Within r2SCAN+rVV10, monoclinic (P21/c) Hf0.5Zr0.5O2 with Ti on 6.25% of the cation sites (clamped to the polar phase's (001) plane at -1% biaxial strain, in its own lowest orientation, one quasi-random Hf15Zr15Ti2O64 cell) (remark: not checked against measurements) is found to have a short lattice constant of the pseudocubic cell of 4.968 Å, an intermediate-length cell edge in the pseudocubic setting of 5.190 Å and a long-axis lattice parameter of the pseudocubic cell of 5.284 Å.
t-phase HfO$_{2}$ (space group P42/nmc) with 6.25 cation% Al and 6.25 cation% Nb (zero stress, one Hf$_{28}$Al$_{2}$Nb$_{2}$O$_{64}$ special quasirandom structure (SQS)) was studied in r2SCAN+rVV10 (remark: not checked against measurements; the tetragonal cell is distorted, and is tetragonal only on average), where its short lattice constant of the pseudocubic cell equals 5.025 Å, its intermediate-length cell edge in the pseudocubic setting equals 5.057 Å and its long-axis lattice parameter of the pseudocubic cell equals 5.219 Å.